{"compound": "amorphous Si3N4 surface with 4.3 F/nm² and 4.3 NH/nm²", "system": "etch step (*N)3SiF + HF(g) + HF(g) → (*N)2SiF2 + *NH + HF(g) (HF breaking the Si-N back bond, with a second HF as the proton's relay), reacting Si: initial d(Si-F) = 1.58 Å, d(Si-N) = 1.73, 1.77, 1.80 Å, 1.80 Å bond broken, 1.16 nm² supercell", "method": "transition-state theory on HSE06-D3(BJ)//r²SCAN+rVV10", "remark": "r2SCAN+rVV10 missed its lab check on barriers; a lower path may exist; its edge-sharing tetrahedra may be unusually reactive; one patch of a glass that a learned potential made; one site of one small amorphous model; the surface is metastable, as it has a lower form", "log₁₀ of the surface reaction rate constant k (s⁻¹) from the adsorbed state at 25 °C": -14.4, "log₁₀ of the surface reaction rate constant k (s⁻¹) from the adsorbed state at 250 °C": -3.4, "log₁₀ of the surface reaction rate constant k (s⁻¹) from the adsorbed state at 600 °C": 2.4}